formula	space group	system	experiment	method	remark	result
In₄Sn	R3̄m, rhombohedral	wavelength: 633, thickness: 10	-	r²SCAN	-	colour coordinate b* -1; metric chroma (C*) 2; solar absorptance of a flat surface 13 %; visible light transmittance of a film 10 nm thick 12 %; hyperbolic bandwidth 0.00 eV; ΔR between polarizations at 633 nm 3 points
NaLi3Pd2H6	Pmm2	-	-	r²SCAN	-	volume per atom 10.0 A^3/atom
Ca₄N₂S	Fd3̄m, cubic	gap: own, wavelength: 589, thickness: 500	-	r2SCAN with independent particles and r2SCAN's gap, where absorption reaches 1 per μm	0.94 eV above the gap	photon energy at which the absorption coefficient reaches 1 μm⁻¹ 2.87 eV
NaVMoO6	P3	-	-	r2SCAN, harmonic	-	lowest zone-centre optical mode frequency calculated with r2SCAN (negative if imaginary) 157 cm⁻¹; maximum Γ-point phonon frequency ω_max (r²SCAN, no non-analytic term correction) 880 cm⁻¹; softest cell-doubling zone-boundary phonon in r2SCAN (imaginary frequencies given as negative) 52 cm⁻¹; phonon ω_min (r2SCAN, negative if imaginary, else 0) 0 cm⁻¹; max. phonon freq. (r2SCAN) 902 cm⁻¹; mean vibrational frequency from the r²SCAN functional 394 cm⁻¹
Li2H	P-3m1	-	-	r²SCAN	-	lowest plasma energy ħω_p over all polarisations 3.97 eV; solar absorptance of a flat surface 31 %; localized surface plasmon resonance quality factor −ε1/ε2 at 633 nm 6.65; optical reflectivity at a wavelength of 633 nm 62 %; visible light transmittance of a film 10 nm thick 96 %
Li₃AlGeO₅	C2/c, monoclinic	-	-	r²SCAN	-	net spin moment 0.00 μB per atom
ordered TlSbTe₀.₅Se₁.₅	R3m, rhombohedral	-	-	r²SCAN	-	formation energy from the elements -0.34 eV/atom
BaSb₃Te₄	Pm3̄m, cubic	-	-	PBEsol	-	volume per atom 33.3 A^3/atom
Bi2HgSe2Cl4	C2/m	-	-	DD-RSH-CAM with spin-orbit coupling	-	calculated minimum direct energy gap less the fundamental gap with the dielectric-dependent range-separated hybrid DD-RSH-CAM 0.21 eV
Sc₅Pt₂	C2/c, monoclinic	-	-	PBE	-	volume per atom 22.0 A^3/atom
KThNbO5	P4/nmm	-	-	HSE06	-	calculated smallest direct gap 5.78 eV
K₅Pd₂As₂	Cmcm, orthorhombic	-	-	r²SCAN	-	ħω_p (minimum over directions) 0.32 eV; maximum plasma frequency over all directions 2.46 eV; root-mean-square band velocity at EF 2.63 10⁵ m/s; bulk resistivity times mean free path, ρ0λ 70.6 10⁻¹⁶ Ω m²; ρ × λ (best axis) 28.1 10⁻¹⁶ Ω m²; worst-axis ρλ product 861.6 10⁻¹⁶ Ω m²
CdIn2S4	P-3m1	-	-	r2SCAN with independent particles and r2SCAN's gap, where absorption reaches 1 per μm	by direct transitions alone, 0.58 eV above the indirect gap	photon energy at which the absorption coefficient reaches 1 μm⁻¹ 1.43 eV
La₄P₃Se	Pm3̄m, cubic	-	-	r2SCAN+rVV10	-	ρ_calc 5.46 g/cm³; decomposition energy (negative if stable) 13 meV/atom; E_coh per atom 5.76 eV/atom; total density of states (TDOS) at EF 0.24 per eV per atom
ZnSe₂O₅	Pbcn, orthorhombic	-	formation enthalpy -888.3 kJ/mol (single crystal, 298.15 K, solution calorimetry)	r²SCAN	-	formation energy from the elements -1.02 eV/atom
SnNb₂O₆	R3m, rhombohedral	-	-	r2SCAN+rVV10	-	ρ_calc 5.27 g/cm³; decomposition energy (negative if stable) 112 meV/atom; E_coh per atom 6.29 eV/atom
LuGaGeO₅	Pbam, orthorhombic	-	-	r²SCAN	-	formation energy from the elements -2.60 eV/atom
LiB₆C	Amm2, orthorhombic	-	-	r²SCAN	-	ρ_calc 2.34 g/cm³; decomposition energy (negative if stable) -35 meV/atom; E_coh per atom 6.07 eV/atom
Ba2Mg2GeN4	Ibam	temperature: 300, bands: hse06, carriers: electrons, doping: 19	-	r2SCAN's bands fitted to HSE06's (with spin-orbit coupling)	-	electronic band gap used (HSE06 hybrid functional, spin-orbit effects included) 2.91 eV
Ca2AgAl7	P4mm	-	-	linear response in r2SCAN	-	e-ph coupling parameter λ from the r²SCAN meta-GGA 0.23
Rb₂HfF₆	P3̄m1, trigonal	-	-	r2SCAN+rVV10	-	highest zone-centre vibrational wavenumber excluding the longitudinal-optical (LO) shift 594 cm⁻¹; phonon frequency ω of the strongest Raman-active mode with 120 < ω < 400 cm⁻¹ 241 cm⁻¹; Raman scattering efficiency of the strongest peak in the 120–400 cm⁻¹ range 18.7 10⁻⁹ per cm and steradian; total Raman dS/dΩ (non-LO modes, 120–400 cm⁻¹) 24.5 10⁻⁹ per cm and steradian; integrated intensity of the strongest Raman peak between 120 and 400 cm⁻¹ relative to the total above 50 cm⁻¹ (LO modes excluded) 30 %
Cu3TaPdTe4	P-43m	temperature: 300, bands: hse06, carriers: electrons, doping: 19	-	r2SCAN's bands fitted to HSE06's (with spin-orbit coupling)	-	electronic band gap used (HSE06 hybrid functional, spin-orbit effects included) 1.45 eV
PbHgF₆	R3̄, rhombohedral	-	-	HSE06	-	calculated smallest direct gap 3.08 eV
Li₆Hg	R3̄, rhombohedral	-	-	r²SCAN	-	formation energy from the elements -0.17 eV/atom